First-principles data

- monoclinic CsPdBr<sub>3</sub> (C2/c, no. 15), (110)-oriented surface, 12.7 Å thick layer: HSE06 (remark: doubtful: it includes the strain energy of another functional's geometry) surface energy 0.09 J/m2
- tetragonal Zr<sub>3</sub>Pt<sub>5</sub> (P4/mmm, no. 123), substitutional hafnium impurity at the zirconium site (Hf<sub>Zr</sub>) (14-fold site), 1 out of 12: r2SCAN substitution energy -0.09 eV
- CaPt2ZnSi (P4/nmm), neutral Pt-on-Si antisite, 30-atom cell: HSE12 density of states within about 0.4 eV of the Fermi level 0.321 states/eV per atom
- Pd5HgSe (P4/mmm), Cl substituting for Se, 1 in 4: optPBE-vdW (remark: doubtful: it includes the strain energy of another functional's geometry) substitution energy 1.35 eV